Computed values

MgCaSe2 (space group P4/mmm) by PBEsol+D3 => mean electron mass 0.28 m_e
Zr4S2TeSe5 (space group P1) by r²SCAN+D3(BJ) (remark: doubtful) => mean electron mass 0.43 m_e
In2Ga3P3O3 (space group Pmm2) by SCAN+rVV10 => mean electron mass 0.18 m_e
barium aluminum niobate (Ba2AlNbO6) (space group Fm-3m) by LDA (remark: doubtful) => mean electron mass 0.98 m_e
ZnScPO (space group R-3m) by r2SCAN => mean electron mass 1.04 m_e
CaK2Ge2S4 (space group C2/m) by PBEsol => mean electron mass 0.36 m_e
Ga2AgS3I (space group Cm) by TASK => mean electron mass 0.33 m_e
KB3S5 (space group P1) by r2SCAN => mean electron mass 1.06 m_e
Al4In2Se5S (space group Cm) by HSE06+D3(BJ) => mean electron mass 0.47 m_e
HgBa2O2Br2 (space group C2/m) by PBEsol => mean electron mass 0.50 m_e
NbTaLi2O6 (space group Imm2) by PBEsol => mean electron mass 0.54 m_e
La2TeSeO6F2 (space group P1) by r²SCAN+D4 (remark: doubtful) => mean electron mass 2.34 m_e